DFT results

* low quartz (O2Si), oxygen vacancy defect neighboring interstitial hydrogen, total spin moment of 0 μB in the +3 charge state and 1 μB in the +2 charge state: DD-r2SCAN (remark: one charge is never the lowest (negative U); the pair isn't bound at some charges; an unsure charge correction) trap level Et − Ev (3+/2+) 4.84 eV, trap depth Ec − Et (3+/2+) 5.74 eV
* In-Zn-O in the amorphous phase (In:Zn at. ratio 1:2), O atom (bonded to 3 In and 1 Zn; 3.22 Å from the defect) at an O vacancy with two H 4.3 Å away (charge 0; as two H on metals; the missing O was bonded to 4 In; the metals nearest to the vacant site are In at 2.2 Å, In at 2.7 Å, In at 2.7 Å, In at 2.9 Å and Zn at 3.0 Å): DFT (r2SCAN) (remark: not checked against measurements; a learned potential made the glass; includes a lasting rearrangement of the glass; with the core hole its sign may differ) initial-state oxygen 1s core-electron binding energy minus its mean value in the film without defects 0.04 eV, initial-state O 1s core-level binding energy shift relative to the same atom in the defect-free structure 0.10 eV
* amorphous In-Ga-Zn oxide (In:Ga:Zn = 1:3:2), In atom (with a share of the trapped electrons; neighbours O at 2.23, 2.24, 2.25, 2.25 and 2.46 Å; nearest metal Ga at 2.57 Å; 3.62 Å from the defect) at interstitial H (charge -1; as a hydroxyl; nearest metals Ga at 2.3 Å, Zn at 2.4 Å, Zn at 2.7 Å, In at 2.8 Å and Ga at 2.8 Å): DFT (r2SCAN) (remark: a learned potential made the glass; metals trap two of the electrons, and in HSE06 such forms are almost never as stable as charge +1; includes a lasting rearrangement of the glass) increase in s-electron count within the atomic sphere relative to the same atom without the defect 0.10
* rhombohedral perovskite AlLaO3, Be_i migration, path: the lowest for long-range travel, charge +2: DFT (PBEsol) (remark: not checked against measurements) migration energy ΔEm 1.00 eV
* GaN, boron incorporated on the gallium sublattice neighboring beryllium incorporated on the gallium sublattice, charge 0, spin 1/2, about Cs symmetry, nucleus: Ga with 4 N at 1.94 to 1.98 Å, 4.02 Å from the atom with the most spin, mean of 2 alike: DD-PBE0 on HSE06 geometries (remark: the isotropic part lacks core polarization) isotropic hf interaction constant a of ⁶⁹Ga 3.73 MHz, Ga-69 dipolar hyperfine constant A_dip (A∥ = A_iso + 2A_dip) 2.78 MHz
* NbAl3 (I4/mmm), dissolved Be, rich limits set by the pure elements or spontaneous vacancies, ignoring other compounds: PBEsol on r2SCAN geometries (remark: the same calculation in r2SCAN missed its lab check) equilibrium activation energy Q for diffusion via Al vacancies in the Nb-rich limit, measured from its lowest-energy site 3.01 eV, equilibrium activation energy for diffusion by the Al vacancy mechanism, relative to its most stable site (Al-rich limit) 3.58 eV
* OZn, magnesium incorporated on the zinc sublattice neighboring an oxygen vacancy defect, total spin moment of 0 μB in the +2 charge state and 1 μB in the +1 charge state: DD-r2SCAN (remark: one charge is never the lowest (negative U); the pair isn't bound at some charges) trap level Et − Ev (2+/+) 2.52 eV, trap depth Ec − Et (2+/+) 0.83 eV
* gas-phase protolysis NbH3Cp2 + HI → NbH3CpI + CpH: transition-state theory with Eckart tunneling on ωB97M-V//ωB97X-D3(BJ) (remark: this method missed its lab check on rates; one step's saddle wasn't found in DFT) log₁₀[k∞(100 °C)/(cm³ molec⁻¹ s⁻¹)] -33.5, log₁₀[k∞(200 °C)/(cm³ molec⁻¹ s⁻¹)] -29.2, log₁₀[k∞(300 °C)/(cm³ molec⁻¹ s⁻¹)] -26.3, log₁₀[k∞(400 °C)/(cm³ molec⁻¹ s⁻¹)] -24.3
* O6Pb2TiZr (R3m, #160), selenium incorporated on the oxygen sublattice, Wyckoff position 9b, coordinated by 1 Ti and 1 Zr at 2.05 Å on average: DD-RSH-CAM nearest-neighbour Se–O distance, charge state +6 1.72 Å, selenium displacement from the lattice site in the +6 charge state 2.09 Å, nearest-neighbour Se–Ti distance, charge state 0 2.38 Å, selenium displacement from the lattice site in the 0 charge state 0.23 Å
* amorphous indium gallium zinc oxide with an atomic ratio of In:Ga:Zn = 1:2:1, Ga atom (neighbours O at 1.83, 1.88 and 1.94 Å; nearest metal Zn at 2.96 Å; 1.9 Å from the defect) with the most spin in its sphere at an O vacancy (charge +1; the missing O was bonded to 3 Ga; nearest metals Ga at 1.8 Å, Ga at 1.9 Å, Ga at 2.2 Å, Zn at 2.8 Å and Ga at 3.5 Å): DFT (r2SCAN) (remark: a learned potential made the glass; this form is never the stable one in HSE06) l = 0 component of the spin population in the atom's PAW augmentation sphere 0.135 electrons, on-site p spin magnetisation within the PAW radius 0.125 electrons, atomic d spin population ρd within the PAW radius 0.006 electrons
* reconstructed bare monoclinic HfO2(001) with O then replaced by S at 0.9 per nm², recoil ejection of HfS from the surface, outward-normal kick to the whole HfS group incl. shared ligands, 5 Hf-O and 2 S-Hf bonds to the surface, Hf 0.88 Å below the highest atom, 1.06 nm² cell, 0 K, one trajectory, 21.61 eV recoil: r2SCAN molecular dynamics outgoing polar angle θ_out of HfO2S at the point of escape 24 degrees, E∥ of HfO2S as it clears the surface 0.35 eV, kinetic energy of HfO2S in its center-of-mass frame as it clears the surface 0.78 eV, total kinetic energy of the slab atoms at the moment the HfO2S comes clear 2.28 eV, maximum substrate atom displacement at the moment of HfO2S escape 1.30 Å
* Ga-Zn-O in the amorphous phase (Ga:Zn at. ratio 1:2), Ga atom (bonded to 4 O; 2.45 Å from the defect) at interstitial H (charge +1; as a hydroxyl; nearest metals Ga at 2.5 Å, Zn at 2.5 Å, Zn at 2.8 Å, Ga at 3.0 Å and Zn at 3.3 Å): LAK on r2SCAN geometries (remark: such values missed their lab check; a learned potential made the glass; includes a lasting rearrangement of the glass) NQCC C_Q for Ga-71 -15.7 MHz